Simulation summary

At the mBJ level, orthorhombic ZnSiN2 [Pna21] (+3% uniaxial strain along [010]) shows a calculated direct band gap of 4.445 eV.
At the BLYP level, RuNbO4 [Cmmm] (at 5 GPa) shows a density of states within about 0.2 eV of the Fermi energy of 0.682 states/eV per atom and a spin polarization near E_F of -20.68 %.
According to r²SCAN, an ultrathin sheet of boron nitride (ε_biax = +2% in plane) has a minimum optical phonon frequency ω_min at the Γ point (imaginary modes negative) of 832.2 cm^-1.
At the GGA-PBE level, rhombohedral magnesium zinc oxide Mg4ZnO5 [No. 166] (-1.5% (10-10) biaxial strain) shows an electron band mass of 0.37 m0.